Simulation summary

- unsupported (-101) nanosheet comprising 8 cationic layers of m-HfO$_{2}$ (P21/c), 3 HCl(ads) per side per cell, cell area 35 Å²: r2SCAN+rVV10 (remark: not checked against measurements; some molecules are loosely bound and turn easily; sensitive to the arrangement of H; the k-mesh can miss a band edge) E$_{vac}$ − E$_{CBM}$(bulk) averaged over both faces 4.24 eV
- freestanding anatase (I41/amd) TiO$_{2}$ (101) slab with 6 cation layers, 2x1 cell, bare film, La-doped at 2 Ti sites with 1 O vacancy, cell area 39 Å², dopants in the 2nd cation layer: one-shot HSE06 on r2SCAN+rVV10 orbitals and geometries (remark: not checked against measurements; one-shot gaps come out too wide in this compound; the k-mesh can miss a band edge) electron affinity of the surface near the dopants 3.79 eV, electron affinity E$_{ea}$ of the film face away from the dopants 4.11 eV, calculated energy gap (counting any surface states) 4.3 eV
- unsupported (-111) nanosheet comprising 8 cationic layers of m-Hf$_{0.5}$Zr$_{0.5}$O$_{2}$ (P21/c), interleaved Hf and Zr planes, each face modified by 4 replacement(s) of one O with 2 F per 44 Å² cell: one-shot HSE06 on r2SCAN+rVV10 orbitals and geometries (remark: not checked against measurements; the k-mesh can miss a band edge) E$_{vac}$ − E$_{CBM}$(bulk) averaged over both faces 4.88 eV
- free-standing rutile (P42/mnm) GeO$_{2}$(101) slab with 6 cation layers, 2 adsorbed NH$_{3}$ per face in a 2×1 cell (46 Å²): r2SCAN+rVV10 (remark: not checked against measurements; sensitive to the arrangement of H; the k-mesh can miss a band edge) E$_{vac}$ − E$_{CBM}$(bulk) averaged over both faces 3.35 eV